DFT results

- Mg$_{2}$PbSeS$_{2}$ (C2/m, monoclinic): PBE0+SOC Mg$_{2}$PbS$_{3}$–Mg$_{2}$PbSe$_{3}$ mixing energy (P-3m1 endmembers as reference) 4.927 meV/atom